Simulation summary

HISS run on an N vacancy with added O near the interface of Si3N4 on the polar faces of Al0.25Ga0.75N, 3.9 Å into the Al0.25Ga0.75N from interface 1, the metal face, (0001), of Al0.25Ga0.75N against Si3N4 (remark: one site in one model; not checked against measurements) finished: binding energy of O relative to a free O atom (positive if bound), charge state +1 before and after binding = 8.07 eV, binding energy of O relative to a free O atom (positive if bound), charge state 0 before and after binding = 7.20 eV, binding energy of O relative to a free O atom (positive if bound), charge state -1 before and after binding = 6.71 eV, binding energy (BE) relative to gas-phase atomic O (EF − E_VBM = 0 in Al0.25Ga0.75N, positive means bound) = 5.94 eV, binding energy relative to an isolated O atom with the Fermi level at midgap of Al0.25Ga0.75N (positive = bound) = 8.07 eV, energy gain on capture of a neutral O atom from vacuum (Fermi level at the Al0.25Ga0.75N conduction-band minimum, positive if exothermic) = 6.71 eV
HSE06 run on a Ga dangling bond (backed by three N) with added O near the interface of SiO2 on the polar faces of GaN, 0.7 Å into the GaN from interface 1, the Ga face, (0001), of GaN against SiO2 (remark: one site in one model; the site was built around H, so may be tight; a lower structure may be missing; the passivant also bonds to other atoms; not checked against measurements) finished: binding energy of O relative to a free O atom (positive if bound), charge state +1 before and after binding = 1.96 eV, binding energy of O relative to a free O atom (positive if bound), charge state 0 before and after binding = 4.01 eV, binding energy of O relative to a free O atom (positive if bound), charge state -1 before and after binding = 6.73 eV, binding energy (BE) relative to gas-phase atomic O (EF − E_VBM = 0 in GaN, positive means bound) = 1.96 eV, binding energy relative to an isolated O atom with the Fermi level at midgap of GaN (positive = bound) = 3.17 eV, energy gain on capture of a neutral O atom from vacuum (Fermi level at the GaN conduction-band minimum, positive if exothermic) = 6.17 eV